Calculated properties

RPBE//rev-vdW-DF2 predicts that the reaction C6H6* → cyclo[CCHCHCHCHCH]* + H* on Si-terminated tetragonal MoSi2(112) (remark: the reactant is unbound in this method, so this means little) has an energy barrier for the surface reaction from the adsorbed initial state of 0.88 eV.
rev-vdW-DF2//r2SCAN+rVV10 predicts that initially bare Cu(110), after adsorbing 8.4 I per nm² (0.72 nm² cell) (remark: a rebuilt layer, which a real surface needn't reach; r2SCAN+rVV10 missed its lab check on level shifts) has a Φ of 5.22 eV and a work function shift with respect to the unmodified surface of 0.49 eV.
scalar-relativistic Hartree-Fock predicts that the Mg–Sb pair (neutral atoms, isolated) (lowest-energy state found, zero impact parameter, as a function of c.m. collision energy) (remark: not checked against measurements) has a minimum approach distance at an energy of 1 eV of 2.310 Å, a minimum approach distance at an energy of 3 eV of 2.055 Å, a minimum approach distance at an energy of 10 eV of 1.691 Å, a minimum approach distance at an energy of 30 eV of 1.338 Å, a minimum approach distance at an energy of 100 eV of 1.019 Å and a minimum approach distance at an energy of 300 eV of 0.779 Å.
ωB97M-V/C-PCM//B3LYP-D4 predicts that the aqueous cleavage of the Si-O bond of SiH-O at a corner of the cage Si4O6, whose other corners bear H (a cluster model of hydrogen silsesquioxane) by H3PO4 (3 additional explicit water molecules, 1 M etchant, associative mechanism) (remark: this method missed its lab check; in ωB97M-V/SMD it lies below a neighboring minimum, so is no barrier from that side) has a G(TS1) − G(separated reactants) for Si–O formation at 25 °C of 32.6 kJ/mol.
HSE06-D3(BJ)//r2SCAN+rVV10 gives the reaction O-H* + WF6 → O-WF5* + HF on Cu₂O(100) model of the Cu native oxide, with 5.6 bridging OH sites per nm² (supercell area of 1.43 nm²) (remark: r2SCAN+rVV10 missed its lab check on barriers) an activation barrier relative to the adsorbed state of 0.77 eV and an apparent barrier (transition state vs. separated reactants) of 0.08 eV.
r2SCAN+rVV10 gives an isolated slab of 6 cation layers cleaved from bulk brookite TiO₂ parallel to (001) (orientation given for a 9.2 × 5.4 × 5.1 Å bulk cell, each surface carrying 5 adsorbed HF per 50 Å²) (remark: not checked against measurements) a mean Bader charge of surface μ_1-H₂O of 0.07 e.
rev-vdW-DF2//r2SCAN+rVV10 gives the etch step *RuOCl2 + *Cl → RuOCl3(g) (the Ru is an adatom, and takes Cl from the terrace) on Ru(0001) with 4.0 Cl/nm² on the terrace (cell area 1.01 nm²) (remark: not checked against measurements; the open-shell product is less sure; the saddle may be that of another motion) a max_(i<j) (Ej − Ei) along the reaction path, including desorption of 5.52 eV.
r2SCAN+rVV10 gives rutile TiO2 with 2 La for Ti and 1 O vacancy in 8 formula units (lowest arrangement found, (001) film at -2% biaxial strain, space group P1, the ideal rutile cell's axes a ≤ b) (remark: not checked against measurements; the rutile cell is partly reconstructed; undoped rutile TiO2 comes out much too soft; includes local shifts around the defects) an average polar displacement of Ti along a of 0.020 Å, a site-averaged Ti polar displacement δb of 0.006 Å, a c component of the average Ti polar displacement of 0.063 Å and an ionic polarization P_ion (nominal charges) of 10.1 μC/cm2.
r2SCAN+rVV10 gives the etch step (*O)2Si(OH)2 + H2O(g) + H2O(g) → (*O)Si(OH)3 + *OH + H2O(g) (H2O breaking the Si-O back bond, with a second H2O as the proton's relay) on amorphous SiO₂ surface with 4.1 OH nm⁻² (site with one Si atom initially bonded to four O atoms (1.60, 1.63, 1.64, 1.64 Å), 1.45 nm² surface cell) (remark: one patch of a glass that a learned potential made; one site of one small amorphous model; the surface is metastable, as it has a lower form) a transition-state Bader charge of the reacting Si atom of 3.35 e.
B2GP-PLYP-D3(BJ)//ωB97X-D3(BJ) gives the gas-phase dissociation CCl2I → CClI + Cl (remark: not checked against measurements) a bond cleavage energy at 0 K of 3.03 eV.
HSE06+rVV10 on r2SCAN+rVV10 geometries predicts that one Pt atom on free-standing single-layer trigonal-prismatic (1H) MoS₂ with one top-face S vacancy, at 2% biaxial tensile strain (relaxed adsorption geometry, approach from above, periodic sheet of 80 atoms) has an E_HOMO vs. vacuum level on the side with the atom of -6.18 eV and an E_LUMO − E_vac (atom side) of -4.57 eV.
transition-state theory with Eckart tunneling on r2SCAN-D4//ωB97X-D3(BJ) gives the gas-phase abstraction Ir(MeCp)(chd) + CH3 → Ir(cyclo[C(CH2)CHCHCHCH])(chd) + CH4 (chd: 1,3-cyclohexadiene) (remark: not checked against measurements) a log10 of the high-pressure-limit rate constant (cm³ molecule⁻¹ s⁻¹) at 100 °C of -17.0, a log10 of the high-pressure-limit rate constant (cm³ molecule⁻¹ s⁻¹) at 200 °C of -16.4, a log10 of the high-pressure-limit rate constant (cm³ molecule⁻¹ s⁻¹) at 300 °C of -15.9 and a log10 of the high-pressure-limit rate constant (cm³ molecule⁻¹ s⁻¹) at 400 °C of -15.6.
transition-state theory on HSE06-D3(BJ)//r2SCAN+rVV10 predicts that the reaction O-Hf(C5H5)(NMe2)2* + H2O → O-Hf(C5H5)(NMe2)(OH)* + HNMe2 (co-reactant's ligand exchange; following O-H* + HfCp(NMe2)3 → O-Hf(C5H5)(NMe2)2* + HNMe2; the grafted Hf is bonded to two O and one OH of the surface) on hydroxylated monoclinic HfO2(001), with 7.6 bridging OH per nm² (1.06 nm² cell) (remark: r2SCAN+rVV10 missed its lab check on barriers; a higher saddle may lie on the way; the barrier may be largely the molecule's release from another site) has a lg(k/s⁻¹), adsorbed state → TS, at 300 °C of 5.0 and a lg(k/s⁻¹), adsorbed state → TS, at 400 °C of 6.1.
rev-vdW-DF2//r2SCAN+rVV10 predicts that atomic H adsorbed on fluorinated bixbyite In2O3(111), with 3.4 bridging F per nm² (coverage of 0.56 × 10¹⁴ cm⁻²) (remark: not checked against measurements; a self-trapped state could be lower; the gap nearly closes, so it's sensitive to the cell and method) has an adsorption energy, negative when adsorption is favourable of -3.32 eV and an adsorption energy E_ads, with ½ E(H₂) as the adsorbate reference of -0.89 eV.
r2SCAN+rVV10 predicts that wz-Al₀.₆₇Sc₀.₃₃N with a cation-site Lu concentration of 12.5% (0 GPa, one Al₂₆Sc₁₆Lu₆N₄₈ quasirandom supercell, spatially uniform +P to −P switching through P6_3/mmc) (remark: not checked against measurements) has a polarization reversal barrier of 70.7 meV per formula unit, an energy of the switched state relative to the initial state, with the dopant sites unchanged of 5.1 meV per formula unit and a switched charge density along c divided by two (Ps) of 94.4 μC/cm2.
PBE0-D3(BJ)//ωB97X-D3(BJ) predicts that the gas-phase dissociation MoCl4(OMe) → MoCl3(OMe) + Cl (remark: not checked against measurements) has a bond cleavage energy at 0 K of 2.38 eV.